HISS run on H_i defect in amorphous In-Ge oxide, cation ratio In:Ge = 5:1, N = 155 atoms, sample 4 (remark: a learned potential made the glass; not checked against measurements) finished: level depth EC − ε(+1/-1) with each charge at its own most stable site (charge -1 limited to the hydride form) = -0.73 eV, Ec − E(+1/-1), lowest-energy site for each charge state = -0.29 eV
hybrid DFT (HSE06) run on MgO (Fm-3m), vanadium (V, which isn't a vacancy) on Mg's site, net spin 0 μB at charge +3 and 1 μB at charge +2 finished: generalized coordinate change ΔQ, charge states +3/+2 = 1.10 amu^½ Å, maximum displacement of any atom between the q = +3 and q = +2 geometries = 0.10 Å
HSE06-D3(BJ)//r2SCAN+rVV10 with a CCSD(T) cluster correction run on NH2/NH-terminated β-Si3N4(0001) (6.0 and 6.0 nm⁻², respectively), reaction N-H* + SiH2Me2 → N-SiHMe2* + H2 (first ligand exchange), 1.50 nm² supercell (remark: not checked against measurements) finished: ΔE_ads of the pre-reaction complex (negative when bound) = -0.39 eV, ΔE_rxn (separated reactants → separated products) = -0.81 eV, net energy change for adsorption plus surface reaction, starting from separated reactants and excluding product desorption = -0.88 eV, ΔE_des (gaseous product) = 0.07 eV
hybrid DFT (HSE06) run on C dangling bond (backed by three Si, a C adatom over a second-layer C) with P in place of the C near the interface of SiO2 on the polar faces of 4H-SiC, d = 0.4 Å into a-SiO2 from interface 1, 4H-SiC(0001) Si face / a-SiO2 (remark: one site in one model) finished: net spin polarization N↑ − N↓ in charge state +1 = 1 Bohr magnetons, P–Si bond length, the shortest bond of the P atom, in charge state +1 = 2.346 Å, IAO charge on the phosphorus atom (q = +1) = 0.00 e, Hirshfeld spin moment of the P atom carrying the most spin, charge state +1 = 0.48 Bohr magnetons